Calculated properties

r2SCAN+rVV10 gives Mg2AgB2 in R-3m a theoretical band gap of 0.00 eV.
hybrid DFT (HSE06) predicts that rhombohedral CrGeS3 in R-3 has a theoretical smallest direct gap of 2.51 eV and a theoretical band gap in the presence of spin-orbit coupling of 2.49 eV.
DFT (r2SCAN) predicts that NaHf3Pt3CuSn2Sb2 in R3m has a formation energy of -0.89 eV atom⁻¹.
DFT (r2SCAN) predicts that tetragonal ScZrN2 in P4/nmm has a bulk modulus of 240 GPa.
r2SCAN+U gives monoclinic Cu2Ta4O11 in P2/c a net spin moment of 0.00 μB/atom.
Boltzmann equation in the hybrid HSE06 predicts that PtSnO4 in Pnma (temperature: 300) has an average lattice thermal conductivity at 300 K from the Boltzmann transport equation (HSE06) of 48.45 W m⁻¹ K⁻¹, a smallest principal value of the HSE06 BTE lattice thermal conductivity tensor at 300 K of 7.69 W m⁻¹ K⁻¹, a highest-to-lowest directional ratio of lattice thermal conductivity κl at 300 K obtained by solving the BTE with HSE06 of 13.35, an average fractional linewidth Γ/ω at T = 300 K from the HSE06 phonon BTE of 0.50 % and a coherence fraction κC/κL at 300 K (HSE06, BTE) of 1.00 %.
a learned potential, Reuss's bound at 300 K, on a structure that the potential relaxed and DFT didn't predicts that Re4Al3 in I4/mmm has a KR (300 K, MLIP) of 231.4 GPa.
DD-r2SCANH with spin-orbit coupling gives tetragonal AlAs in P4_2/mnm an Eg^dir − Eg (DD-r2SCANH) of 0.16 eV.